Calculated properties

compound	space group	theory	calculated minimum vertical gap between the valence and conduction bands [eV]	calculated energy gap including spin-orbit interaction [eV]	density ρ [g/cc]	energy above the lowest-energy combination of other phases [meV per atom]
CdAlSbTe	R3m	HSE06+D3	2.01	1.75	5.30	17